Computed values

reaction TiCpCl3* → TiCpCl2* + Cl* on Si-terminated C54-TiSi2(111) / harmonic transition-state theory on RPBE//rev-vdW-DF2 / log10(k_rev/s⁻¹) at 300 °C, per site at unit coverages 4.6 / log10 of the reactive sticking coefficient at 300 °C -18.2